## Pd12GaSb3 (space group #123)
DFT-r2SCAN results
E_f: -0.40 eV atom⁻¹

## Sr2NiRuZn6 (space group #166)
DFT-r2SCAN results
E_f: -0.23 eV atom⁻¹